Calculated properties

r2SCAN gives copper in an interstitial position adjacent to a barium dopant on a hafnium site in monoclinic hafnium oxide in P2₁/c, no. 14 (in its lowest form at each charge) (remark: not checked against measurements) a transition level above valence band (-1/-3) of 4.33 eV, a pressure coefficient of the transition level's height above the valence band (-1/-3) of 31 meV/GPa and a pressure coefficient of the transition level's depth below the conduction band (-1/-3) of -25 meV/GPa. HSE06 on r2SCAN geometries predicts that an In atom (bonded to 5 O; to 6 O without the defect; 2.41 Å from the defect) at an O vacancy (charge +2; the missing O was bonded to 3 In and 1 Zn; nearest metals In at 2.2 Å, Zn at 2.4 Å, In at 2.4 Å, In at 2.5 Å and Zn at 2.8 Å) in a-InGaZnO (In:Ga:Zn = 2:1:3) (remark: such values missed their lab check, which had only other elements; a learned potential made the glass) has a quadrupole coupling C_Q of ¹¹⁵In of 327 MHz. r2SCAN predicts that a Ga atom (bonded to 6 O; 2.41 Å from the defect) at interstitial H (charge -1; as a hydroxyl; nearest metals Ga at 2.4 Å, In at 2.6 Å, In at 2.7 Å, In at 2.8 Å and In at 2.9 Å) in amorphous oxide of In and Ga in the atomic ratio 3:1 (remark: not checked against measurements; a learned potential made the glass; metals trap two of the electrons, and in HSE06 such forms are almost never as stable as charge +1; includes a lasting rearrangement of the glass; without the cell's charged background, about 0.2 eV higher per unit of positive charge; with the core hole its sign may differ) has an initial-state Ga 1s binding-energy shift (relative to its element's mean in the defect-free film) of -0.20 eV and an initial-state Ga 1s binding-energy shift (relative to the same atom without the defect) of 0.32 eV. LDA on r2SCAN+rVV10 geometries predicts that the short-circuited W(110)/Pca2_1-Hf₀.₅Zr₀.₅O₂(001)/W(110) heterostructure (8 cation planes thick, ordered alloy, bcc W strained to fit the film, abrupt single-domain model, polarization counted from cubic fluorite, with Ta in place of the metal of the electrode's first plane at its top interface, at the top electrode) (remark: the same calculation in r2SCAN+rVV10 missed its lab check; includes any change in the interface's bonding) has a change in the electron barrier on polarization switching (pointing away from the electrode minus toward it) of -0.04 eV.